First-principles data

SnB2TiO6 (space group R-3), -1.6% biaxial strain in the (11-20) plane; PBEsol (remark: without LO-TO splitting); maximum zone-center phonon frequency (no LO-TO splitting) 1227 cm-1